DFT results

We ran LDA on polar orthorhombic (Pca21) HfO2 with Ba on 6.25% of the cation sites and Nb on 12.5% of the cation sites (stress-free, one quasi-random Hf26Nb4Ba2O64 cell, single domain, axis 1 the long one and 3 along the polarization as counted from fluorite) (remark: not checked against measurements) and found that its piezoelectric stress coefficient e33 is -1.41 C m⁻², its piezoelectric stress coefficient e31 is -1.71 C m⁻², its piezoelectric stress coefficient e32 is -1.88 C m⁻², its piezoelectric stress coefficient e15 is -0.25 C m⁻² and its piezoelectric stress coefficient e24 is 0.64 C m⁻².
When near-interfacial O_i defect in an a-HfO2/a-InGaZnO4 stack (1.1 Å into the amorphous InGaZnO4 from interface 1, bonded to 1 Hf + 1 O + 1 Zn at charge +2, bonded to 2 In + 1 Zn at charge -2, Fermi level at the VBM of amorphous InGaZnO4, against O2 molecules) is calculated with r2SCAN (remark: one site in one model; the defect moves or rebonds away from this site; not checked against measurements), the formation energy of the 0 charge state is 0.64 eV.
When the aqueous cleavage of the Si-N bond of Si(SiH3)3-NHSiH3 (a cluster model of silicon-rich nitride) by HF with H3O⁺ (3 extra explicit H2O, [preassociated etchant] = 1 M, associative mechanism) is calculated with ωB97M-V/SMD//B3LYP-D4 (remark: this method missed its lab check; ωB97M-V's Si-N barriers are far below those from measured etch rates), the gas-phase electronic contribution to the activation free energy at 25 °C is -101.9 kJ/mol, the continuum solvation term of the activation Gibbs energy ΔG‡ at 25 °C is 50.2 kJ/mol, the contribution of the zero-point energy change to the free energy of activation at 25 °C is 11.3 kJ/mol, the thermal enthalpy correction to ΔG‡ (excluding ZPE) at 25 °C is 2.3 kJ/mol and the −TΔS contribution to ΔG‡ at 25 °C is 50.9 kJ/mol.
We ran HSE06 on interstitial H near the interface of HfO2 on GaAs(110) (5.4 Å into the amorphous HfO2 from interface 1, the upper (110) face of GaAs against HfO2, bonded to 1 O at charge +1, bonded to 2 Hf at charge -1) (remark: one site in one model; shallow levels aren't counted) and found that its stable charge state q at EF = EV (GaAs) is 1 e and its stable charge state at the CBM of GaAs is -1 e.
When an O vacancy in amorphous In-Zn oxide (In:Zn = 1:3) (Fermi level at the conduction band minimum, against ½O2) is calculated with HISS (remark: a learned potential made the glass; not checked against measurements), the standard deviation over samples of the minimum E_form plus long-range migration barrier, charge state +2 is 0.31 eV.
We ran ωB97M-V//ωB97X-D3(BJ) on the gas-phase abstraction reaction of Al(CH3)3 with NH2 to give Al(CH2)(CH3)2 and NH3 and found that its enthalpy change from reactants to products at 298 K is -36.5 kJ/mol, its Gibbs free energy change for the reaction at 100 °C and 1 bar is -39.2 kJ/mol, its Gibbs free energy change for the reaction at 200 °C and 1 bar is -40.3 kJ/mol, its Gibbs free energy change for the reaction at 300 °C and 1 bar is -41.5 kJ/mol and its Gibbs free energy change for the reaction at 400 °C and 1 bar is -42.8 kJ/mol.
We ran HSE06 ΔSCF on r2SCAN geometries on a Zn atom (neighbours O at 1.96, 2.03 and 2.03 Å; H at 1.68 Å; nearest metal Zn at 2.87 Å; 1.68 Å from the defect) at two interstitial H from a split H2 (charge 0; as one H on metal and a hydroxyl; the metals nearest to either H are Zn at 1.7 Å, Zn at 1.8 Å, In at 2.7 Å, Zn at 2.7 Å and Zn at 2.7 Å) in non-crystalline In–Ga–Zn oxide with [In]:[Ga]:[Zn] = 5:1:6 (remark: not checked against measurements; a learned potential made the glass) and found that its Zn 2p core-level shift (CLS) from the mean Zn binding energy in the pristine film is 0.20 eV.
When SiFN(CH3)2* → N(CH3)2* + SiF* on Co/Si-terminated CoSi2(110) is calculated with harmonic transition-state theory on rev-vdW-DF2 (remark: this method missed its lab check on barriers; the surface itself rearranges), the log10 of the forward rate constant in s⁻¹ at 200 °C is 8.9, the log10 of the forward rate constant in s⁻¹ at 300 °C is 9.8 and the log10 of the forward rate constant in s⁻¹ at 400 °C is 10.4.